Calculated properties

Al(CH$_{3}$)$_{2}$* + MoO$_{2}$Br$_{2}$* → Al(CH$_{3}$)$_{2}$Br* + MoO$_{2}$Br* on Mo(111); harmonic transition-state theory on RPBE//rev-vdW-DF2 (remark: the barrier may be too low, as DFT didn't follow the whole path); log10 k$_{fwd}$ (s⁻¹ per site, unit coverages) at 200 °C 5.7; log10 k$_{fwd}$ (s⁻¹ per site, unit coverages) at 300 °C 6.9; log10 k$_{fwd}$ (s⁻¹ per site, unit coverages) at 400 °C 7.7; log10 of the reverse rate constant in s⁻¹ at 300 °C, per site at unit coverages 2.8
H$_{2}$O* → OH* + H* on Ru(10$\bar{1}$5) precovered with 8.9 O/nm², slab cell with a surface area of 1.35 nm²; harmonic transition-state theory on r2SCAN+rVV10//rev-vdW-DF2 (remark: the same calculation in rev-vdW-DF2 missed its lab check on clean surfaces' barriers; the layer rearranges into a higher form than its reference, and a lower one may exist; the search may have missed a lower arrangement of the layer); log10(k$_{f}$/s⁻¹) at 200 °C -0.4; log10(k$_{f}$/s⁻¹) at 300 °C 2.0; log10(k$_{f}$/s⁻¹) at 400 °C 3.8; log10 of the reverse rate constant in s⁻¹ at 300 °C, per site at unit coverages 4.5; base-10 logarithm of the reaction probability per incident gas molecule at 300 °C, if not blocked by the layer -5.5
isomerization of the cyclic adsorbate cyclo[C(C)CCHCHCH]* to ring-opened CCHCHCHCC* on Rh(111); harmonic transition-state theory on optB88-vdW//rev-vdW-DF2 (remark: the same calculation in rev-vdW-DF2 missed its lab check on barriers); log10(k$_{f}$/s⁻¹) at 200 °C 6.4; log10(k$_{f}$/s⁻¹) at 300 °C 7.7; log10(k$_{f}$/s⁻¹) at 400 °C 8.6; log10(k$_{rev}$/s⁻¹) at 300 °C 3.1